Simulation summary

Within r²SCAN, tetragonal Mg2Zr2Hg (I4/mmm) is found to have a mass density of 6.560 g cm⁻³, a mean nearest-neighbour (NN) spacing of 3.088 angstrom, a lattice parameter a of 3.194 angstrom, a cell parameter along the c axis of 21.42 angstrom and an average nearest-neighbor distance at the 12-coordinate Hg site of 3.112 angstrom.